We ran r²SCAN on RbCsSc2Se4 in P-6m2 and found that its a-axis length is 4.029 Å, its unit cell dimension c is 16.15 Å, its crystallographic density Dx is 4.565 g/cm3 and its mean nearest-neighbour distance is 2.930 Å.

We ran HSE on orthorhombic Cs4K2Rb2Se3S in Fmm2 and found that its formation enthalpy is -1.13 eV/atom.

We ran GGA-PBEsol on monoclinic potassium lutetium niobium oxide (KLu2NbO6) in C2/m and found that its bulk elastic modulus is 119 GPa.

When Be3MgSeTe3 in R3m is calculated with r²SCAN, the frequency of the lowest Γ-point optical mode (negative values denote imaginary frequencies) is 38.98 cm⁻¹, the direction-averaged optical dielectric constant is 6.207, the static refractive index n(0) averaged over directions is 2.491 and the double refraction (ne − no) is -0.002.

When cubic tungsten iridium germanide (WIrGe) in F-43m is calculated with GGA-PBEsol, the bulk elastic modulus is 232 GPa.

When trigonal gallium indium antimonide (GaIn2Sb3) in P3m1 is calculated with LDA, the volume is 31.6 Å³/atom.

We ran HSE on tetragonal Al4NPAs2 in P-42m (-1% equibiaxial strain in (001)) (remark: without LO-TO splitting) and found that its highest phonon wavenumber at q = 0 (without LO–TO splitting) is 520 cm⁻¹.

When phi-AgIn2 in I4/mcm (-2% biaxial strain in the (001) plane) is calculated with HSE, the frequency of the lowest Γ-point optical mode (negative values denote imaginary frequencies) is 49.82 cm⁻¹.

We ran HSE12 on cubic Cs2MgGeCl6 in Fm-3m and found that its volume is 28.1 Å³/atom.

When trigonal Ti2TaS5Se in P3m1 is calculated with r²SCAN+D3(BJ), the volume is 19.5 Å³/atom.

When tetragonal Fr2NaScBr2Cl4 in I4/mmm is calculated with r²SCAN, the calculated direct gap Eg,dir is 3.984 eV.

When infinite-layer SrCuO2 in P4/mmm is calculated with HSE (remark: doubtful: it includes the strain energy of another functional's geometry), the formation enthalpy is -1.66 eV/atom.

When ZrPt2Se4Te2 in P3m1 is calculated with rVV10 (remark: without LO-TO splitting), the highest phonon wavenumber at q = 0 (without LO–TO splitting) is 228 cm⁻¹.

When orthorhombic NbNi intermetallic in Cmcm is calculated with GGA-PBEsol, the average DOS within approximately ±0.2 eV of the Fermi level is 1.093 states/eV per atom, the ⟨vF⟩ is 2.739 10⁵ m/s, the Hill shear modulus is 36.31 GPa, the VRH-averaged elastic modulus E is 102.9 GPa, the ħω_p (directional average) is 4.502 eV and the directionally averaged resistivity–mean free path product is 7.764 10⁻¹⁶ Ω m². Experiment gives NbNi (amorphous) a Young's modulus of 130 GPa.

We ran r²SCAN on orthorhombic BaSi6N8O in Imm2 (at 9 GPa) and found that its volume is 11.4 Å³/atom.

We ran HSE on monoclinic rubidium lithium cadmium oxide (RbLiCd3O4) in Cm and found that its calculated VBM–CBM gap is 2.09 eV.